Computed values

With HSE06, we obtain for LuPO4 (I41/a) a calculated max. energy gap near E$_F$ of 7.829 eV and a calculated HOMO-LUMO energy gap ΔE$_{HL}$ of 7.829 eV. Experiment gives LuPO4 (I41/amd) a band gap of 8.27 eV (approximate).
Calculations on Ca4Pd3Ag (Pmm2) with SOGGA yield a calculated electronic band gap of 0.00 eV.
Calculations on Al substituting for Si (site 1 of 2) in HfWSi2C4 (P3m1) (1 in 8) with MS0 yield a N(E) within ~0.4 eV of E$_F$ of 0.313 states/eV per atom.
Calculations on the (110) surface of Fe4PtPd2Ni3 (P4mm) (5.5 Å film) with r2SCAN yield a surface energy per unit area of 2.09 J/m².
Calculations on the neutral point defect V$_{\mathrm{Al}}$ (site 3 of 4) in GaAl$_4$P$_4$As (R3m) (70-atom cell) with PBEsol (remark: doubtful: the moment doesn't fit the electron count, so bands are partly filled on this k-mesh) yield a cell spin magnetic moment of 1.204 Bohr magnetons and a maximum local spin moment of 0.264 Bohr magnetons.
Calculations on the (001) surface of RuAsSe (P21/c) (11.3 Å film) with HSE06 yield a calculated electronic band gap of 0.00 eV.
Calculations on the (100) surface of TaCo$_2$Ni (I-4m2) (9.0 Å film) with r2SCAN yield a N(E) within ~0.2 eV of E$_F$ of 0.673 states/eV per atom, a spin polarization near the Fermi level of -18.91 % and a maximum local spin moment of 1.973 Bohr magnetons.
Calculations on the (101) surface of MoSi2-type Ti2Pd (I4/mmm) (14.7 Å film) with mBEEF yield a work function Φ of 3.25 eV.
Calculations on a neutral Te-on-Sn antisite in CdSn2Te3 (I4/mmm) (30-atom cell) with r2SCAN yield a N(E) within ~0.4 eV of E$_F$ of 0.212 states/eV per atom.
With MACE-MPA-0 (machine-learned potential), we obtain for TiNi$_2$CuAl$_2$ (Amm2) an isotropic shear modulus μ (Hill approximation) of 32.01 GPa, a Hill-averaged Young's modulus of 89.47 GPa, a Poisson's ratio from the Hill-averaged bulk and shear moduli of 0.397, a longitudinal wave speed c$_L$ in a polycrystal of 5.565 km s⁻¹, a transverse wave speed c$_T$ in a polycrystalline solid of 2.297 km s⁻¹ and a θ$_D$ from the mean sound velocity of 330.0 K.
Calculations on TaNb$_3$Mo$_4$ (P2/m) with PBEsol yield a formation energy from the elements of -0.09 eV/atom.
Calculations on the neutral point defect Mo$_{\mathrm{S}}$ (site 3 of 5) in Mo$_3$S$_5$Se (P3m1) (36-atom cell) with HSE06 yield a calculated max. energy gap near E$_F$ of 0.419 eV, a calculated HOMO-LUMO energy gap ΔE$_{HL}$ of 0.419 eV, a cell spin magnetic moment of 2 Bohr magnetons and a maximum local spin moment of 2.161 Bohr magnetons.
With LDA, we obtain for Sr2PtLi (Cm) a calculated electronic band gap of 0.00 eV.
With TASK, we obtain for the point defect Na$_{\mathrm{Al}}$ in cubic AlN (F-43m) (1 in 27) a cell spin magnetic moment of 1.996 Bohr magnetons and a maximum local spin moment of 0.305 Bohr magnetons.
With HSE06, we obtain for the neutral point defect Y$_{\mathrm{Sn}}$ (site 2 of 2) in Y$_8$Sn$_5$Bi (I-4) (28-atom cell) a N(E) within ~0.4 eV of E$_F$ of 0.587 states/eV per atom.
Calculations on the point defect Co$_{\mathrm{Si}}$ in Cu$_2$SiS$_3$ (Cmc2$_1$) (25% Co) with r2SCAN (remark: doubtful: the moment doesn't fit the electron count, so bands are partly filled on this k-mesh) yield a cell spin magnetic moment of 1.81 Bohr magnetons and a maximum local spin moment of 2.025 Bohr magnetons.